DFT results

[RPBE//rev-vdW-DF2] the reaction Mo(PF3)2* → Mo(PF3)* + PF3* on Si-terminated tetragonal MoSi2(112) (remark: the top lies below the separated reactants or products): activation barrier relative to the adsorbed reactant = 1.23 eV
[rev-vdW-DF2] the reaction SiCl3* → SiCl2* + Cl* on Si-terminated NiSi2(111) (remark: this method missed its lab check): activation barrier relative to the adsorbed reactant = 0.85 eV